Computed values

monoclinic HfLiCs$_{3}$O$_{4}$ (P2$_{1}$/m) by HSE06 hybrid DFT -> formation energy -2.13 eV/atom
tetragonal AlInBeS$_{4}$ (I$\bar{4}$) by r2SCAN+rVV10 -> modulus of elasticity in shear 30 GPa, Young's modulus 76 GPa
rhombohedral Al$_{15}$ZrTb$_{4}$ (R$\bar{3}$m) by r2SCAN meta-GGA -> intraband plasma energy at the r2SCAN level 3.81 eV, line resistivity at 8 nm linewidth and 300 K (square cross-section, r2SCAN) 43.4 μΩ cm, electrical resistivity due to phonon scattering at 77 K, calculated with Ziman's formula and the r2SCAN functional 2.69 μΩ cm, r2SCAN Drude scattering time τ at 300 K 15.2 fs, r2SCAN relative temperature coefficient of the electron-phonon resistivity, d(ln ρ)/dT, at 300 K 0.382 % per K, maximum-to-minimum directional resistivity ratio 1.13
Hf2ZrN4 (R-3m) by HSE06 hybrid DFT -> total magnetic moment per atom 0.00 μB/atom
trigonal Al$_{3}$SiCN$_{3}$ (P3m1) by r2SCAN meta-GGA -> crystal density 3.25 g cm⁻³, formation energy with respect to competing phases 24 meV/atom, E$_{coh}$ per atom 5.95 eV/atom
rhombohedral AlInLi$_{2}$ (01$\bar{1}$5) surface (R$\bar{3}$m) by r2SCAN meta-GGA -> vacuum work function 3.52 eV
orthorhombic LiO$_{3}$ (Imm2) by HSE06 hybrid DFT -> computed smallest direct gap 3.36 eV
ZnTi$_{2}$N MAX phase by r2SCAN meta-GGA -> formation energy -1.14 eV/atom